First-principles data

formula, symmetry, theory, result
Ta2Nb3W, Cmmm, r2SCAN meta-GGA, "absorption cross section per particle volume (C_abs/V) for a small sphere immersed in water, 400 to 700 nm 13 μm²/μm³; absorption cross section per particle volume (C_abs/V) for a small sphere immersed in water, 700 to 1350 nm 5.3 μm²/μm³"
cubic CeCl6Cs2Rb, Fm-3m, r2SCAN+U, mean net atomic charge of Cs from Bader analysis 0.92 e; mean net atomic charge of Rb from Bader analysis 0.85 e; mean net atomic charge of Ce from Bader analysis 2.08 e; mean net atomic charge of Cl from Bader analysis -0.80 e